CsZn₃F₉ (P6/mmm)
functional: DFT-r2SCAN
field gradient Vzz (Cs): 5.75 ×10²¹ V/m²
field gradient's asymmetry (Cs): 0.00
quadrupole coupling size (Cs): 0.477 MHz
highest NQR line (Cs): 0.102 MHz
field gradient Vzz (Zn): 1.51 ×10²¹ V/m²
field gradient's asymmetry (Zn): 0.50

Pd₆Sn₂Se (P6̄2m)
functional: DFT-r2SCAN
field gradient Vzz (Sn): 16.8 ×10²¹ V/m²
field gradient's asymmetry (Sn): 0.00
field gradient Vzz (Se): -5.91 ×10²¹ V/m²
field gradient's asymmetry (Se): 0.00

Rb₃YPu₂S₆ (C2/m)
functional: r2SCAN+rVV10
field gradient Vzz (Y): 2.28 ×10²¹ V/m²
field gradient's asymmetry (Y): 0.03

Sr₂Pt₃AuIn₄ (P4̄m2)
functional: DFT-r2SCAN
field gradient Vzz (Sr): -0.67 ×10²¹ V/m²
field gradient's asymmetry (Sr): 0.32
quadrupole coupling size (Sr): 4.97 MHz
highest NQR line (Sr): 0.821 MHz

fluorcaphite (SrCa₄(PO₄)₃F)
functional: DFT-r2SCAN
field gradient Vzz (Sr): -3.57 ×10²¹ V/m²
field gradient's asymmetry (Sr): 0.00
quadrupole coupling size (Sr): 26.4 MHz
highest NQR line (Sr): 4.39 MHz
field gradient Vzz (P): 0.32 ×10²¹ V/m²
field gradient's asymmetry (P): 0.23

Rb₆MnTe₄ (P6₃mc)
functional: r2SCAN+rVV10
field gradient Vzz (Mn): 0.102 ×10²¹ V/m²
field gradient's asymmetry (Mn): 0.00
quadrupole coupling size (Mn): 0.812 MHz
highest NQR line (Mn): 0.244 MHz

MgPd2Si (Pnma)
functional: DFT-r2SCAN
field gradient Vzz (Mg): 0.69 ×10²¹ V/m²
field gradient's asymmetry (Mg): 0.88
quadrupole coupling size (Mg): 3.32 MHz
highest NQR line (Mg): 0.896 MHz
field gradient Vzz (Pd): -4.86 ×10²¹ V/m²
field gradient's asymmetry (Pd): 0.80

KSr₂AcSe₄ (P2/m)
functional: r2SCAN+rVV10
field gradient Vzz (K): -0.27 ×10²¹ V/m²
field gradient's asymmetry (K): 0.20
quadrupole coupling size (K): 0.393 MHz
highest NQR line (K): 0.198 MHz
field gradient Vzz (Ac): -12.0 ×10²¹ V/m²
field gradient's asymmetry (Ac): 0.17

Zr₆FeSe₂ (P6̄2m)
functional: DFT-r2SCAN
field gradient Vzz (Fe): -2.94 ×10²¹ V/m²
field gradient's asymmetry (Fe): 0.63
field gradient Vzz (Se): -5.41 ×10²¹ V/m²
field gradient's asymmetry (Se): 0.06

LiBaB9O15 (R3c)
functional: DFT-r2SCAN
field gradient Vzz (Li): 0.29 ×10²¹ V/m²
field gradient's asymmetry (Li): 0.00
quadrupole coupling size (Li): 0.283 MHz
highest NQR line (Li): 0.142 MHz
field gradient Vzz (Ba): 9.13 ×10²¹ V/m²
field gradient's asymmetry (Ba): 0.00

MgAg₆Al₆ (P6/mmm)
functional: DFT-r2SCAN
field gradient Vzz (Mg): -0.08 ×10²¹ V/m²
field gradient's asymmetry (Mg): 0.00
quadrupole coupling size (Mg): 0.405 MHz
highest NQR line (Mg): 0.122 MHz
field gradient Vzz (Al): 0.45 ×10²¹ V/m²
field gradient's asymmetry (Al): 0.71

RbNbH2Cl8 (P-1)
functional: r2SCAN+rVV10
field gradient Vzz (Rb): -2.90 ×10²¹ V/m²
field gradient's asymmetry (Rb): 0.47
quadrupole coupling size (Rb): 9.37 MHz
highest NQR line (Rb): 4.86 MHz
field gradient Vzz (Nb): -1.32 ×10²¹ V/m²
field gradient's asymmetry (Nb): 0.98

TmAgSn (P63mc)
functional: DFT-r2SCAN
field gradient Vzz (Ag): 0.76 ×10²¹ V/m²
field gradient's asymmetry (Ag): 0.00
field gradient Vzz (Sn): 5.56 ×10²¹ V/m²
field gradient's asymmetry (Sn): 0.00

Ti6Au2ON (Fm-3m)
functional: DFT-r2SCAN
field gradient Vzz (Ti): -4.09 ×10²¹ V/m²
field gradient's asymmetry (Ti): 0.00
quadrupole coupling size (Ti): 24.4 MHz
highest NQR line (Ti): 5.23 MHz
field gradient Vzz (Au): 0.00 ×10²¹ V/m²
field gradient Vzz (O): 0.00 ×10²¹ V/m²

HfAsH (P-6m2)
functional: DFT-r2SCAN
field gradient Vzz (Hf): -3.22 ×10²¹ V/m²
field gradient's asymmetry (Hf): 0.00
quadrupole coupling size (Hf): 262 MHz
highest NQR line (Hf): 56.2 MHz
field gradient Vzz (As): 1.90 ×10²¹ V/m²
field gradient's asymmetry (As): 0.00

Y₂Ni₂Sn (P4/mbm)
functional: DFT-r2SCAN
field gradient Vzz (Sn): 9.66 ×10²¹ V/m²
field gradient's asymmetry (Sn): 0.00